DFT results

At the r²SCAN+rVV10 level, C₁₅H₁₅CuN₂O₆P in P-1 shows a mean Bader charge (N) of -1.32 e, a mean Bader charge (H) of 0.20 e, a mean Bader charge (Cu) of 1.22 e, a mean Bader charge (C) of 0.20 e, a mean Bader charge (P) of 3.66 e and a mean Bader charge (O) of -1.38 e.

At the r²SCAN+U+rVV10 level, Pb₂NiCl₆ in P2₁/c shows a mean Bader charge (Pb) of 1.38 e, a mean Bader charge (Ni) of 1.16 e and a mean Bader charge (Cl) of -0.65 e.

At the r²SCAN level, CaGa₂GeO₆ in C2/c shows a mean Bader charge (Ca) of 1.65 e, a mean Bader charge (Ga) of 1.99 e, a mean Bader charge (Ge) of 2.45 e and a mean Bader charge (O) of -1.35 e.

At the r²SCAN level, Hf2TiPt in P4/mmm shows a mean Bader charge (Hf) of 0.81 e, a mean Bader charge (Ti) of 0.44 e and a mean Bader charge (Pt) of -2.05 e.